Computed values

VCrRh6 (space group P-6m2, hexagonal) was studied in r2SCAN, where its volume equals 13 Å³/atom. Pt5Ge (space group P-1, triclinic) was studied in r2SCAN, where its colour CIELAB (L*) equals 83, its colour CIELAB (a*) equals 1, its colour CIELAB (b*) equals 5 and its colour CIELAB (C*) equals 5. Within r2SCAN, Hf3Zr3GaBi2 (space group P-62m, hexagonal) is found to have a mean Bader charge (Hf) of 0.78 e, a mean Bader charge (Zr) of 0.97 e, a mean Bader charge (Ga) of -1.81 e and a mean Bader charge (Bi) of -1.72 e. Within r2SCAN, Cu2IrO5 (space group C2/c, monoclinic) is found to have a bulk over shear modulus of 2.67, a longitudinal sound speed of 5.42 km/s, a transverse sound speed of 2.71 km/s, a mean sound speed of 3.04 km/s, a Debye temperature of 416 K and a minimum lattice thermal conductivity of 1.3 W/(m K). Within r2SCAN, Ca2Pt2P (space group C2/c, monoclinic) is found to have a states at the Fermi level of 0.40 per eV per atom. Within r²SCAN+rVV10, SrGdAuTe2Se (space group Cmcm) is found to have a volume of 28 Å³/atom. Within r2SCAN, RaSrN4 (space group C2, monoclinic) is found to have a volume of 18 Å³/atom. ZnMnSiO5 (space group P-1, triclinic) was studied in HSE06, where its theoretical least direct gap equals 3.35 eV.